w-AlN, substitutional tin impurity at the aluminum site (Sn_Al), charge 0, spin 1/2, about Cs symmetry, nucleus: Al with 4 N at 1.89 to 1.90 Å, 5.24 Å from the atom with the most spin, mean of 2 alike by DD-PBE0 on HSE06 geometries (remark: this charge is never the stable one) -> ²⁷Al nuclear quadrupole coupling constant (NQCC) 1.69 MHz, Voronoi spin population of the atom 0.003 electrons